Computed values

formula  symmetry  case  theory  remark  result
Li3Sc4Ni4Zn3Sb7  R3, No. 146  -  HSE  -  calculated smallest valence-to-conduction band separation at the same k-point 0.68 eV; density 6.06 g/cm3
Ga19Sb15P4  R3  -  r²SCAN  -  atomic volume 27 Å³/atom
Gd4Ti3O12  P-1  -  r²SCAN  -  bulk modulus K 182 GPa
(01-12)-oriented CoMn2N3 surface  P-3m1, No. 164  -  r²SCAN  -  surface energy γ 2.3 J/m²
BiSbO3  P41, No. 76  -  r²SCAN  with spin-orbit coupling  energy relative to the most stable decomposition products 65 meV atom⁻¹
Nd2CuO4  Cmce, No. 64  -  r2SCAN+U with the gap of HSE06, with independent particles  -  extinction coefficient k of the film at 193 nm 0.17; 193 nm refractive index (RI) of the film 2.45
CaYNbVO6  Pc, No. 7  -  r2SCAN+U  -  shear modulus 83 GPa; Young's modulus E 214 GPa
SrCu2As2  C2/m  no spin  r²SCAN  -  density 6.45 g/cm3; atomisation energy per atom 3.67 eV per atom; electronic density of states at the Fermi level N(EF) 0.226 per eV per atom
Li2Ru6Ag5Ge2Si3  P4/mmm, No. 123  -  r²SCAN  -  density 9.14 g/cm3; energy relative to the most stable decomposition products 99 meV atom⁻¹; atomisation energy per atom 4.54 eV per atom; electronic density of states at the Fermi level N(EF) 0.37 per eV per atom
(SF3)(BF4)  Pnma, No. 62  -  optB86b-vdW  -  magnetic moment per atom 0.0 μB/atom
LaAs3O6  P4332, No. 212  -  HSE  -  calculated band gap Eg 4.6 eV
Th2Te5  Cmcm, No. 63  -  r2SCAN+D4  -  bulk modulus K 42 GPa